Computed values

Compound, Space group, System, Theory, Density of states within about 0.4 eV of the Fermi level [states/eV per atom]
Zn₄AuZr, P6/mmm, "neutral antisite zinc on the zirconium sublattice, 36-site supercell", r²SCAN+SOC, 0.332
Al₂Mo₂Ti₃C₃, R3m, "neutral aluminum vacancy (next to 6 Al and 6 Ti), 40-site supercell", GGA-PBEsol, 0.538
SnW₂NbS₈, P3m1, "neutral sulfur vacancy (site 1 of 8), 36-site supercell", optB88-vdW, 0.285
β-Nb2C, P-31m, -, rev-vdW-DF2, 0.501